First-principles data

| Formula | Symmetry | Method | Remark | top zone-centre optical mode [cm⁻¹] |
|---|---|---|---|---|
| Ag2SiS3 | P21/c | r²SCAN | without LO-TO splitting | 592 |